Calculated properties

When CoPt2B2 (R-3m) is calculated with r²SCAN, the density is 13.73 g/cc, the ΔE vs. competing phases is 202 meV/atom and the total density of states (TDOS) at E$_F$ is 0.57 per eV per atom.
When Cs2Ru8Ir4Al7Ge3Si2 (I4/mmm) is calculated with r2SCAN+rVV10, the ΔE vs. competing phases is 87 meV/atom and the cohesive energy E$_c$ is 5.76 eV/atom.
We ran r²SCAN on AlZnTl₂LiS₄ (C222, #21) and found that its density is 5.34 g/cc, its ΔE vs. competing phases is 74 meV/atom and its cohesive energy E$_c$ is 3.45 eV/atom.
We ran HSE06 with spin-orbit coupling on cubic Li$_2$AgSb (F-43m) and found that its calculated bandgap energy is 0.65 eV.
When RhAl (P213) is calculated with r²SCAN, the bulk modulus is 196 GPa.
We ran PBE0 on orthorhombic BeSiO$_3$ (Ibam) and found that its net magnetic moment μ is 0.00 μ_B/atom.
When orthorhombic Ca$_3$PbS$_4$ (Cmmm) is calculated with the study of doping limits (r2SCAN+rVV10, against HSE06's band edges), the E$_F$ − E$_V$ at the p-type doping limit is -0.70 eV and the upper limit of the Fermi level under n-type doping, measured down from the CBM is 1.03 eV.
When monoclinic Sc$_5$Ti$_4$N$_7$ (C2/m) is calculated with r²SCAN, the atomic volume is 11.9 Å³/atom.